DFT results

crystal, symmetry, system, functional, remark, "common logarithm of the equilibrium pair formation constant at 100 °C (pairs over the product of unbound solutes, each normalised per host atom, at infinite dilution)", "common logarithm of the equilibrium pair formation constant at 400 °C (pairs over the product of unbound solutes, each normalised per host atom, at infinite dilution)"
hexagonal ruthenium (Ru), P6₃/mmc, "substitutional-interstitial W-H pair (W on the Ru site), supercell size: 96 sites", PBEsol on rescaled r2SCAN geometries, "not checked against measurements; only an order of magnitude, with no vibrational entropy", 1.5, 1.4